{"formula": "AlCd2KF8", "sg": "P2/m", "xc": "r2SCAN shifted to the HSE06 gap", "n∞": 1.46, "ion-clamped dielectric constant": 2.13, "RI at 589 nm": 1.47, "long-wavelength refractive-index anisotropy": 0.028, "birefringence at 589 nm": 0.029, "Vd": 81}
{"formula": "IrBrF2", "sg": "C2/m", "xc": "r2SCAN+rVV10 shifted to the HSE06 gap", "n∞": 2.04, "ion-clamped dielectric constant": 4.16, "RI at 589 nm": 2.12, "long-wavelength refractive-index anisotropy": 0.401, "birefringence at 589 nm": 0.463, "Vd": 16}
{"formula": "C5H7BrO2", "sg": "P2_12_12_1", "xc": "r2SCAN+rVV10 shifted to the HSE06 gap", "n∞": 1.67, "ion-clamped dielectric constant": 2.79, "RI at 589 nm": 1.69, "long-wavelength refractive-index anisotropy": 0.068, "birefringence at 589 nm": 0.074, "Vd": 49}
{"formula": "CoBiTlF6", "sg": "P3", "xc": "r2SCAN+U shifted to the HSE06 gap", "n∞": 1.70, "ion-clamped dielectric constant": 2.91, "RI at 589 nm": 1.73, "long-wavelength refractive-index anisotropy": 0.043, "birefringence at 589 nm": 0.046, "Vd": 36}
{"formula": "Cs3PuF7", "sg": "Cm", "xc": "r2SCAN shifted to the HSE06 gap", "n∞": 1.47, "ion-clamped dielectric constant": 2.15, "RI at 589 nm": 1.48, "long-wavelength refractive-index anisotropy": 0.011, "birefringence at 589 nm": 0.012, "Vd": 75}
{"formula": "Sr3AlO4F", "sg": "I4/mcm", "xc": "r2SCAN shifted to the HSE06 gap", "n∞": 1.75, "ion-clamped dielectric constant": 3.07, "RI at 589 nm": 1.77, "long-wavelength refractive-index anisotropy": 0.009, "birefringence at 589 nm": 0.010, "Vd": 53}
{"formula": "Ca4SrTe5", "sg": "I4/mmm", "xc": "r2SCAN+rVV10 shifted to the HSE06 gap", "n∞": 2.41, "ion-clamped dielectric constant": 5.82, "RI at 589 nm": 2.59, "long-wavelength refractive-index anisotropy": 0.001, "birefringence at 589 nm": 0.002, "E_onset (direct absorption, α = 1/μm) [eV]": 3.31}
{"formula": "K6H2ICl3", "sg": "C2/m", "xc": "r2SCAN+rVV10 shifted to the HSE06 gap", "n∞": 1.59, "ion-clamped dielectric constant": 2.54, "RI at 589 nm": 1.62, "long-wavelength refractive-index anisotropy": 0.006, "birefringence at 589 nm": 0.008, "Vd": 28}